Calculated properties

crystal, theory, bulk modulus [GPa]
Heusler InAg₂Li, PBEsol, 76